First-principles data

| compound | case | theory | remark | ⁹⁵Mo nuclear quadrupole coupling constant [MHz] |
|---|---|---|---|---|
| bixbyite In₂O₃ | vacancy–Mo defect pair (V_In–Mo_In), charge +1, spin 1/2, on the In site with 6 O at a mean 2.18 Å and the In site with 6 O at a mean 2.19 Å, about C1 symmetry, nucleus: Mo with 6 O at 1.75 to 2.20 Å, part of the defect, 5.45 Å from the atom with the most spin | r²SCAN on HSE06 geometries | not checked against measurements; this charge is never the stable one | -6.65 |